First-principles data

[r2SCAN] ordered MoSe1.5Te0.5 (P3m1), under biaxial strain of +0.5% in the (0001) plane: CBM effective mass = 0.55 m0
[PBE+D3(BJ)] AlB5N6 (P-62m), -4.5% [1-100] uniaxial strain: CBM effective mass = 0.68 m0
[PBEsol] Ta2O5 (tantalum pentoxide) (Pmm2), -1.5% [100] uniaxial strain: CBM effective mass = 0.55 m0
[PBEsol] Pb2ZrSnO6 (Pmm2): CBM effective mass = 0.35 m0
[revPBE] SiGe (R-3m): CBM effective mass = 0.21 m0
[mBJ] TiO2 (titanium dioxide) (P42/mnm), at the lattice parameters of SnO2 (remark: doubtful): CBM effective mass = 0.99 m0 [lab value: unstrained TiO2 (anatase, I41/amd): electron mass = 1 m_e (approximate)]
[PBEsol] SnWO5 (Cm), external pressure of 10 GPa (remark: doubtful): CBM effective mass = 1.32 m0
[LDA] Bi5SbSe9, sheet: CBM effective mass = 0.10 m0
[LDA] GeSi5C6 (P31m), under biaxial strain of +1% in the (10-10) plane, other dimensions fixed: CBM effective mass = 0.34 m0
[PBE] TaNbO5 (Pm) (remark: doubtful): CBM effective mass = 0.53 m0
[PBE+U] MgTiO3 (magnesium titanate) (P4mm): CBM effective mass = 0.54 m0
[LDA+U] ordered Hf0.75Ti0.25O2 (C222), under biaxial strain of -1% in the (001) plane: CBM effective mass = 0.84 m0